Formula  Case  Theory  Remark  Solute-induced increase in specific grain boundary resistance [fΩ m²]  Specific resistance [fΩ m²]  Mean probability of electron backscattering at the interface [%]  Area-normalised Landauer conductance, G/A [×10¹⁵ S/m²]
Cu-decorated Σ5 (310)[001] symmetric tilt GB in face-centred cubic Ir  substituting for Ir, 1.07 solute atoms per nm²  PBEsol + Landauer transport  the same calculation in r2SCAN missed its lab check on pure metals' clean boundaries; may not be converged  -0.007  0.777  61.5  0.7916
Al at the Σ3 (111)[1-10] symmetric tilt grain boundary in bcc W  substituting for W, 5.75 solute atoms per nm²  r2SCAN + Landauer transport  this method missed its lab check on pure metals' clean boundaries; the solute changed the boundary's structure; may not be converged  1.03  2.50  67.9  0.2710
F at the Σ9 (114)[1-10] symmetric tilt grain boundary in fcc Rh  substituting for Rh, 0.82 solute atoms per nm²  PBEsol + Landauer transport  the same calculation in r2SCAN missed its lab check on pure metals' clean boundaries; may not be converged  0.008  0.427  50.2  1.174
Mo substituting for Cu at the (112)[1-10] symmetric tilt grain boundary in θ-CuAl2  1.21 solute atoms per nm²  r2SCAN + Landauer transport  this method missed its lab check on pure metals' clean boundaries; may include another fault beside the boundary; a lower structure may exist; may not be converged  0.322  0.910  47.5  0.5219